First-principles data

[r2SCAN on r2SCAN+rVV10 geometries] clean Mo(110), surface Mo atom (bonded to 10 Mo, and to O and C of the adsorbate; 0.1 Å above the adsorbate-free surface's top heavy atom; one of 3 alike) beside intact adsorbed Mo(CO)6, surface concentration Γ = 0.89 nm⁻² (remark: partly dissociated, with a bond stretched by over 18%): Bader charge of Mo (ground state) = 0.32 e, Bader charge of Mo (with the core hole, counting its charge) = -0.12 e, range of the initial-state Mo 3d5/2 shifts over the like atoms (highest less lowest) = 0.09 eV